Calculated properties

Formula; Symmetry; System; Theory; Remark; Result
ScGa3N4; No. 8; Mg substituting for Sc; HSE06; further charges may be stable; "(0/+3) level relative to the valence band maximum 0.26 eV; (0/+3) level's depth below the conduction band minimum 3.13 eV; (-1/0) level relative to the valence band maximum 0.58 eV; (-1/0) level's depth below the conduction band minimum 2.81 eV"
Cu2ZnSiTe2S2; No. 5; vacancy on the Si sublattice; HSE06; -; "(+1/+2) level relative to the valence band maximum 0.36 eV; (+1/+2) level's depth below the conduction band minimum 1.42 eV; (-2/-1) level relative to the valence band maximum 0.81 eV; (-2/-1) level's depth below the conduction band minimum 0.97 eV; (-3/-2) level relative to the valence band maximum 1.37 eV; (-3/-2) level's depth below the conduction band minimum 0.40 eV"
BaDyCuTe3; No. 63; (130) surface plane, Cu termination above Ba; r2SCAN+rVV10; -; specific surface energy 0.50 J m-2
MgS; -; Schottky pair, rock-salt; r2SCAN; not checked against measurements; E_f (infinitely separated, fully charged defects) 3.97 eV
Ca2TiSnSi2O10; P-1; F on O's site, site 2i at 0.27 0.39 0.6; r2SCAN with HSE06 band edges; further charges may be stable; "zero-phonon line energy E_ZPL for capture of a hole by the defect with charge 0 3.90 eV; Franck–Condon shift for hole capture at charge 0 1.01 eV; ⟨ħω⟩ (h⁺ capture, initial q = 0) 83 meV; S (Huang–Rhys, lower bound) for h⁺ capture at q = 0 12.1; classical barrier height Eb for nonradiative h⁺ capture at q = 0 2.08 eV; photoluminescence peak energy for radiative recombination of a valence-band hole with the defect in charge state 0 2.90 eV"
sulvanite-type copper vanadium telluride; -; (110) surface plane, half a plane of Cu2Te2 termination above CuVTe2, from the bulk band edges; HSE06; -; EA 3.59 eV
SrIr2B2; No. 70; (111) surface plane, Sr termination above B; r2SCAN; -; surface relaxation Δz of the outer Sr atoms (relative to the slab center, outward positive) 0.14 Å
sillimanite (Al2SiO5); -; Ti substituting for Al, site 4c at 0.15 0.25 0.36, in the growth that favours it most; r2SCAN with HSE06 band edges; -; ΔHf (EF = E_VBM + Eg/2) 0.42 eV
Mg2Si2AsP3; No. 5; vacancy on the Si sublattice; HSE06; -; "(+1/+2) level relative to the valence band maximum 0.73 eV; (+1/+2) level's depth below the conduction band minimum 1.20 eV; (0/+1) level relative to the valence band maximum 0.80 eV; (0/+1) level's depth below the conduction band minimum 1.13 eV; (-2/0) level relative to the valence band maximum 1.91 eV; (-2/0) level's depth below the conduction band minimum 0.02 eV"
La3ScO6; R-3; (01-12) surface, ending in O (out of LaO2) over LaO (out of LaO2) and La; r2SCAN; -; "position of filled surface states above the valence band edge 0.61 eV; unoccupied surface-state position below the conduction band edge 0.53 eV; scalar surface stress ½ Tr f (positive if tensile) 0.6 N/m"
Cu3Ag; No. 123; dilute Ca impurity; r2SCAN; "it replaces Ag; with a chemical potential of 0.0 eV for the replaced atom"; solution enthalpy referenced to the pure solute element 0.19 eV
CuAuIn2S4; No. 42; Mg substituting for Cu, in the growth that favours it most; r2SCAN with HSE06 band edges; -; ΔHf (EF = E_VBM + Eg/2) 0.41 eV